* the reaction Si2H6* → 2 SiH3* on Si-terminated MnP-type RhSi(011) (axes b < a < c) precovered with 8.8 Cl per nm², 1.58 nm² cell: r²SCAN+rVV10//rev-vdW-DF2 (remark: not checked against measurements; an adsorbed state may be short-lived) reaction energy E_rxn, non-interacting separate adsorbates -1.82 eV
* reaction cyclo[CH(SiH3)CHCHCHCH]* → cyclo[CH(SiH2)CHCHCHCH]* + H* on Mo/Si-terminated tetragonal MoSi2(110): optB88-vdW//rev-vdW-DF2 (remark: not checked against measurements) reaction energy E_rxn, non-interacting separate adsorbates -0.06 eV